Simulation summary

crystal; symmetry; method; formation energy [eV atom⁻¹]
V3Re; Fm-3m; r2SCAN; -0.3
Ca₂(CN₂)F₂; P3̄m1, No. 164; rev-vdW-DF2; -2.3
Ag₂BeSnTe₄; I4̄, No. 82; r²SCAN+rVV10; -0.2
KLiZnO2; C2/m; r²SCAN+rVV10; -1.8